Computed values

[r2SCAN+rVV10] substrate-free HfO2 film 6 cation layers thick, cut parallel to the (101) plane of the tetragonal P42/nmc crystal, indexed on a 3.6 × 3.6 × 5.2 Å cell, with 2 H2O taken up on each face, doped with 2 La for Hf and 1 O vacancy per 45 Å² cell, dopants in the second cation layer at the face with the lower vacuum level before doping (remark: not checked against measurements; sensitive to the arrangement of H): doping-induced change in the vacuum-level step (face with the higher undoped vacuum level minus face with the lower) = 0.20 eV